1. La6CdIn (R32): r2SCAN formation energy from the elements -0.3 eV atom⁻¹